r2SCAN+rVV10+SOC run on AlInAuCuTe₄ in I4̄, no. 82, (110) in-plane biaxial strain of -0.8% finished: volume = 29 Å³/atom
SevenNet-0 (machine-learned potential) run on YIrF₆ in R3̄, no. 148 finished: bulk modulus = 17 GPa
HSE run on RuBaO₄ in I4₁/amd, no. 141 finished: net moment = 0.0 μB/atom
r²SCAN run on Zr3TaCr8 in R3m finished: lattice constant a = 4.985 Å, lattice constant c = 24.45 Å, density = 8.242 g/cm³, mean distance to the nearest neighbour = 2.620 Å
HSE run on Pb₂ZnCdCs₄ in C2/m, no. 12 finished: calculated smallest direct gap = 0.659 eV
DFT-LDA run on Zn₄Au₄Ge in I4/mmm, no. 139 finished: volume = 15 Å³/atom
r2SCAN+SOC run on V₂CSb in P6₃/mmc, no. 194 finished: density of states within about 0.2 eV of the Fermi level = 0.925 states/eV per atom
BEEF-vdW run on CuNi₃O in Pm3̄m, no. 221 finished: energy of formation = -0.1 eV/atom
GGA-PBEsol run on AgRaSF in P4/nmm, no. 129 (remark: without LO-TO splitting) finished: top optical phonon = 279 cm-1
r2SCAN+D3(BJ) run on W₃NbS₇Se in P3m1, no. 156, (0001) in-plane biaxial strain of +1.5% finished: lattice constant a = 3.275 Å, lattice constant c = 24.60 Å, density = 6.889 g/cm³, mean distance to the nearest neighbour = 2.443 Å, shortest distance from S to its first shell of neighbours = 2.418 Å, longest distance from S to its first shell of neighbours = 2.458 Å
GGA-PBEsol run on Zn₃HgS₃Se in P3m1, no. 156 finished: energy of formation = -0.6 eV/atom
DFT-LDA run on Sn₂PbCaO₆ in Fm3̄m, no. 225 (remark: doubtful: it includes the strain energy of another functional's geometry) finished: energy relative to the Pmm2 structure = 31.04 meV/atom
HSE run on NbWO₄ in I4₁md, no. 109, at the lattice parameters of WVO₄ finished: calculated band gap = 0.0 eV
MACE-MPA-0 (machine-learned potential) run on Pd₄Pt₃Fe₄Mn in Pmmm, no. 47 (remark: not the ground state; without LO-TO splitting) finished: top optical phonon = 230 cm-1
r²SCAN run on Ga₂Te₅ in I4/m, no. 87, under uniaxial strain of +2% in the [100] direction (remark: doubtful) finished: hole mass (harmonic mean over directions) = 0.431 m_e
GGA-PBEsol run on InScO₃ in P6₃/mmc, no. 194 finished: lowest optical phonon at the zone centre (negative if imaginary) = 69.32 cm⁻¹, mean electronic relative permittivity = 4.681, long-wavelength refractive index (mean over directions) = 2.163, birefringence (extraordinary less ordinary index) = -0.015